Simulation summary

When monoclinic Ga2Al2PSb3 (No. 5) (on the lattice of Ga2Al2AsSb3) is calculated with r²SCAN, the elastic Debye temperature is 313.3 K.
When orthorhombic magnesium mercury telluride MgHg2Te3 (No. 44) is calculated with GGA-PBEsol, the elastic Debye temperature is 145.0 K.
When cubic intermetallic TiRhCoPb (No. 216) is calculated with r²SCAN (remark: not the ground state), the elastic Debye temperature is 285.1 K.
We ran GGA-PBEsol on orthorhombic intermetallic CaYPt2Ga (No. 44) and found that its elastic Debye temperature is 247.1 K.